Compound & Case & Functional & Remark & Result \\
\hline
orthorhombic antipolar ZrO2 (space group No. 61, Pbca) containing barium on 3.12% of its cation sites and charge-balancing oxygen vacancies on 1.56% of its O sites & in-plane lattice fixed to the polar phase's (111) plane at -3% biaxial strain, most stable orientation of this phase, one Zr31BaO63 special quasirandom structure & DFT-LDA & not checked against measurements & calculated electronic band gap (counting any defect levels) 3.69 eV \\
Mo(cyclo[CCHCHCHCH])(CO)2(NO)/Mo(321) & - & rev-vdW-DF2 & this method missed its lab check & formation energy relative to Mo(s), CH4(g), H2O(g), NH3(g) and H2(g) 5.68 eV \\
the reaction PtF6(g) + 5/2 SiH4(g) → PtSi(s) + 3/2 SiF4(g) + 5 H2(g) & - & r2SCAN+rVV10//rev-vdW-DF2 & this method missed its lab check, putting depositions too far uphill & electronic energy change of the reaction, ΔE -18.63 eV; ΔG_rxn (200 °C, each gas at 1 bar) -20.15 eV; ΔG_rxn (300 °C, each gas at 1 bar) -20.44 eV; ΔG_rxn (400 °C, each gas at 1 bar) -20.75 eV \\
ion-pair dissociation of gaseous LaCl into La⁺ and Cl⁻ by electron impact & - & CCSD(T)//ωB97X-D3(BJ) & not checked against measurements; a ground state's spin is unsure; an atom's spin-orbit lowering may be too small & thermochemical threshold at 0 K 7.15 eV \\
polar orthorhombic (Pca21) Hf0.5Zr0.5O2 with Ba on 3.12% of the cation sites and compensating vacancies on 1.56% of the O sites & (111) film at -1% biaxial strain, one quasi-random Zr16Hf15BaO63 cell & HSE06 on r2SCAN+rVV10 geometries & not checked against measurements & calculated electronic band gap (counting any defect levels) 5.41 eV \\
gas-phase EI fragmentation AlCl(NH2) + e⁻ → [Al(NH2)]⁺ + Cl + 2e⁻ & - & CCSD(T)//ωB97X-D3(BJ) & not checked against measurements & thermochemical threshold at 0 K 11.74 eV \\
bare W(110) & reaction Mo(CO)6 → Mo(CO)5* + CO* at a full inhibitor layer of acetylacetone (enol) (bound by Hacac → C5H7O2* + ½ H2; 2.7 per nm²), 1.48 nm² cell & r2SCAN+rVV10 & not checked against measurements; from a constrained structure, not a true saddle; other bonds change too; the inhibitors move aside, over an unknown barrier; the top may be a constrained point on the way into the layer & ΔE_TS (vs. separated reactants) 1.32 eV; ΔE_TS = E_TS(with inhibitor) − E_TS(without inhibitor), best site on each surface 6.92 eV \\
tetragonal (P42/nmc) phase of Hf0.5Zr0.5O2 doped with Sb on 6.25% of cation sites, with 1.56% of the O sites vacant for charge compensation & zero external stress, random alloy modelled by one Hf15Zr15Sb2O63 SQS & r2SCAN meta-GGA & the same calculation in r2SCAN+rVV10 missed its lab check; the tetragonal cell is distorted, and is tetragonal only on average & energy difference from the polar Pca2_1 phase, E − E(Pca2_1) 19.7 meV per formula unit \\